a-La0.68Si0.23Hf0.09O1.66
functional: r²SCAN
remark: a learned potential made the glass
dielectric constant κ (static): 19.237

a-Hf0.67Si0.18Bi0.15O1.93
functional: r2SCAN+rVV10
remark: a learned potential made the glass; this method failed its lab check; its conductivities tend to be low
Allen-Feldman thermal conductivity at 100 K: 0.331 W m⁻¹ K⁻¹
Allen-Feldman thermal conductivity at 150 K: 0.452 W m⁻¹ K⁻¹
Allen-Feldman thermal conductivity at 200 K: 0.546 W m⁻¹ K⁻¹
Allen-Feldman thermal conductivity at 250 K: 0.614 W m⁻¹ K⁻¹
Allen-Feldman thermal conductivity at 400 K: 0.725 W m⁻¹ K⁻¹
Allen-Feldman thermal conductivity at 500 K: 0.760 W m⁻¹ K⁻¹

amorphous Si56Mg35K9 oxide
functional: r²SCAN
remark: a learned potential made the glass
dielectric constant κ (static): 6.417

amorphous Sn46In27Zr27 oxide
functional: r2SCAN+rVV10
remark: a learned potential made the glass; this method failed its lab check; its conductivities tend to be low
Allen-Feldman thermal conductivity at 600 K: 0.991 W m⁻¹ K⁻¹

amorphous Ga2O3, Nb on Ga's site
functional: HSE06
remark: this method missed its lab check; a learned potential made the glass; only 2 of 6 sites gave a value
standard deviation of the site distribution of vertical levels for the -1 to 0 transition, referenced to the valence band top: 0.60 eV

a-Zn0.65In0.14Ge0.13Si0.08O1.28
functional: r2SCAN+rVV10
remark: a learned potential made the glass; this method failed its lab check; its conductivities tend to be low
Allen-Feldman thermal conductivity at 100 K: 0.443 W m⁻¹ K⁻¹
Allen-Feldman thermal conductivity at 150 K: 0.562 W m⁻¹ K⁻¹
Allen-Feldman thermal conductivity at 200 K: 0.638 W m⁻¹ K⁻¹
Allen-Feldman thermal conductivity at 250 K: 0.688 W m⁻¹ K⁻¹
Allen-Feldman thermal conductivity at 400 K: 0.764 W m⁻¹ K⁻¹
Allen-Feldman thermal conductivity at 500 K: 0.787 W m⁻¹ K⁻¹

a-Si0.9Li0.1O1.85
functional: r2SCAN with HSE06's shift
remark: a learned potential made the glass
calculated optical gap E_opt from Tauc extrapolation: 7.776 eV
refractive index n at λ = 633 nm: 1.479

amorphous Hf40Ta35Si25 oxide
functional: r2SCAN+rVV10
remark: a learned potential made the glass
ε∞: 3.76
static dielectric constant κ: 13.6